{"compound": "HfZrO4", "space_group": "Pc", "system": "F on O's site next to Ga on Hf's site, polar orthorhombic phase, Hf and Zr in alternate (001) planes, charge +1, spin 1/2, on the O site with 2 Hf and 1 Zr at a mean 2.11 Å, about C1 symmetry", "method": "DD-PBE0 on HSE06 geometries", "remark": "a lower, rearranged state exists", "sum of F atomic spin populations [electrons]": 0.00, "sum of Ga atomic spin populations [electrons]": -0.01, "sum of Hf atomic spin populations [electrons]": -0.01, "sum of O atomic spin populations [electrons]": 1.03, "sum of Zr atomic spin populations [electrons]": -0.02}